Computed values

Formula  Space group  Case  Functional  Remark  Result
bond scission in CH3C* yielding CH2C* + H* on Si-terminated TiSi(210) (axes chosen so that b < c < a)  -  -  harmonic transition-state theory on optB88-vdW//rev-vdW-DF2  the same calculation in rev-vdW-DF2 missed its lab check on barriers  log10(k_f/s⁻¹) at 200 °C 7.5; log10(k_f/s⁻¹) at 300 °C 8.5; log10(k_f/s⁻¹) at 400 °C 9.2; log10 of the reverse rate coefficient in s⁻¹ per surface site at 300 °C, for unit coverages of the reacting species 10.3
dissociative ionization of gaseous In(NH2) by electron impact yielding In⁺ + NH2 + 2 e⁻  -  -  B2GP-PLYP-D3(BJ)//ωB97X-D3(BJ)  not checked against measurements  reaction threshold energy from thermochemistry at 0 K 8.79 eV
amorphous In-Zn-O with In:Zn = 1:1  -  In atom (bonded to 5 O and 1 H; to 6 O without the defect; 2.02 Å from the defect) at an O vacancy holding two H (charge 0; as two H on metals; the missing O was bonded to 3 In and 1 Zn; nearest metals Zn at 1.9 Å, In at 2.1 Å, In at 2.2 Å, In at 2.7 Å and Zn at 3.2 Å)  r2SCAN  not checked against measurements; a learned potential made the glass; with the core hole its sign may differ  initial-state In 1s core-level shift (CLS) from the mean In binding energy in the defect-free film 0.16 eV; initial-state chemical shift of the In 1s XPS binding energy from the same atom's defect-free value 0.12 eV
TiN(111), with a full layer of O in the places of the next N, and H on one O in three  -  surface O atom (bonded to 3 Ti; 0.1 Å below the adsorbate-free surface's top heavy atom) beside reacted NH2 (turned into NH3 (with H from the slab, with no bond to the surface)), coverage 1.08 per nm²  r2SCAN ΔSCF on r2SCAN+rVV10 geometries  its lab check passed, but had no case like this; an idealized termination; other products may be lower  O 1s BE (vs. E_F, one-point calibration to experiment) 530.08 eV
gas-phase ligand exchange SiH(N(CH3)2)3 + AlH3 → SiH2(N(CH3)2)2 + AlH2(N(CH3)2)  -  -  r2SCAN-D4//ωB97X-D3(BJ)  not checked against measurements  enthalpy of reaction at 298 K -32.2 kJ mol⁻¹
pristine (001) facet of C54-type TiSi2  -  N atom (bonded to 2 N, and to Si of the surface) of intact adsorbed benzotriazole, coverage 0.64 per nm²  PBEsol ΔSCF on r2SCAN+rVV10 geometries  not checked against measurements; the thin slab distorts; the surface is metastable, as it has a lower form  core-level N 1s binding-energy shift (relative to N bonded to 2 N in gaseous benzotriazole, after adding the adsorbate-free surface's work function) -2.68 eV
gaseous As(tBu)Cl2⁻  -  doublet, anion of: (tert-butyl)dichloroarsine  ωB97X-D3(BJ)  -  As–C distance (center to ligand) 2.019 Å; As–Cl distance (center to ligand) 2.475 Å; C–As–Cl angle 93 °; Cl-As-Cl bond angle 150 °
amorphous SiO2 with 4.1 OH per nm²  -  etch step (*O)Si(OH)3 + H2O(g) → *OH + Si(OH)4(g) (H2O breaking the last Si-O back bond, with a neighbouring group of the surface as the proton's relay; once the site has reacted with 1 H2O), at a site where one Si atom starts bonded to O at 1.61, O at 1.62, O at 1.63, O at 1.64 Å, 1.45 nm² cell  r2SCAN+rVV10  one patch of a glass that a learned potential made; one site of one small amorphous model; the surface is metastable, as it has a lower form  zero-point correction to the activation barrier from the adsorbed state -0.08 eV; ZPE correction to the transition-state energy (vs. separated reactants) 0.03 eV; change in zero-point energy on adsorption, before reaction 0.11 eV; ZPE correction to the reaction energy (separated reactants → separated products) 0.00 eV
H-Si(100) surface (2×1, 1 H on each dimer atom)  -  etch step (*Si)2(*SiH)SiCl + HF(g) → (*Si)2SiClF + *SiH2 (HF breaking the Si-Si dimer bond), 1.18 nm² cell  r2SCAN+rVV10  -  ZPE correction to the activation energy from the adsorbed state -0.12 eV; zero-point energy correction to the TS energy with respect to the isolated reactants -0.06 eV; vibrational zero-point correction to ΔE_ads of the unreacted molecule 0.06 eV; ZPE correction to the reaction energy (separated reactants → product) 0.04 eV
free-standing (10-11) film of 6 cation layers cut from hexagonal (P-3m1) La2O3  -  indexed on a 3.9 × 3.9 × 6.1 Å cell, bare  one-shot HSE06 on r2SCAN+rVV10 orbitals and geometries  this method missed its lab check; the k-mesh can miss a band edge  E_vac − E_VBM(bulk) averaged over both surfaces 3.06 eV
RhBaGe3  I4mm, tetragonal  r2SCAN structure  LAK  -  ⟨v_F⟩ 6.58 ×10⁵ m/s
Zn-Zr co-doped wurtzite GaN with 16.7% Zn and 16.7% Zr on the cation sites  -  (0001) film at -2% biaxial strain, one quasi-random Ga32Zn8Zr8N48 cell  PBEsol  not checked against measurements  stiffened longitudinal acoustic velocity along c 7.07 km/s